Computed values

| Compound | Case | Theory | Remark | log10 of the relative uptake rate on Cu(111) versus HfO2 at 150 °C | log10 of the relative uptake rate on Cu(111) versus HfO2 at 250 °C | log10 of the relative uptake rate on Cu(111) versus HfO2 at 350 °C |
|---|---|---|---|---|---|---|
| bare Cu(111) vs. a-HfO2 (6.7 OH/nm²) | initial uptake of Hf(NO3)4 with no inhibitor, at 10 Pa precursor | transition-state theory on r2SCAN+rVV10 (no better than guessing on published processes) | this method missed its lab check on sticking probabilities; first steps on ideal surfaces, not a film's selectivity; one patch of a glass that a learned potential made; this approach missed its lab check on selectivity; uptake on Cu(111) may be too high; uptake on HfO2 may be too high | 0.0 | 0.0 | 0.0 |